compound	symmetry	functional	bulk modulus B0 [GPa]
TiCu3LiS4	P-43m	PET-MAD-S 1.6 (machine-learned potential)	55
LiCaP	P63/mmc	PBEsol+D3	54